## Y2FeSbO7 [Imma], (010) surface
r2SCAN meta-GGA results
E_surf: 1.14 J m-2

## (010)-oriented orthorhombic LaO₄Ta surface [#36]
r2SCAN meta-GGA results
E_surf: 0.80 J m-2

## (110)-oriented tetragonal AgAl₂CuTe₄ surface [#82]
r2SCAN meta-GGA results
E_surf: 0.35 J m-2

## (100)-oriented zircon-type BiO₄V surface
r2SCAN meta-GGA results
E_surf: 0.38 J m-2

## (110)-oriented cubic Nb₂OsRe surface [#225]
r2SCAN meta-GGA results
E_surf: 2.54 J m-2

## (102)-oriented tetragonal MoNi₉Zn₂ surface [#123]
r2SCAN meta-GGA results
E_surf: 2.61 J m-2

## (101̄1)-oriented hexagonal CSiTi₂ surface [#194]
r2SCAN meta-GGA results
E_surf: 2.26 J m-2

## (101)-oriented orthorhombic AuP₃Pr₂ surface [#62]
r2SCAN meta-GGA results
E_surf: 0.88 J m-2

## (100)-oriented orthorhombic SSe₂Zn₃ surface [#36]
r2SCAN+rVV10 results
E_surf: 0.52 J m-2

## (100)-oriented monoclinic As₃CuSn₂ surface [#9]
r2SCAN+rVV10 results
E_surf: 0.78 J m-2

## (001)-oriented orthorhombic Cu₄Ge₄Tb₃ surface [#71]
r2SCAN meta-GGA results
E_surf: 1.58 J m-2

## (201̄)-oriented monoclinic In₇La₃Pt₄ surface [#12]
r2SCAN+rVV10 results
E_surf: 1.21 J m-2

## BaMg2Sb2 [P-3m1], (10-11) surface
r2SCAN meta-GGA results
E_surf: 0.40 J m-2

## (111)-oriented orthorhombic AgCa₂Cu₂ surface [#65]
r2SCAN meta-GGA results
E_surf: 0.79 J m-2

## (0001)-oriented hexagonal NbS surface [#187]
r2SCAN+rVV10 results
E_surf: 1.36 J m-2

## (120)-oriented columbite O₂Ti surface
r2SCAN+rVV10 results
E_surf: 1.41 J m-2
measured: O2Ti (rutile, P42/mnm): mean surface energy = 2.2 J/m² (calorimetry)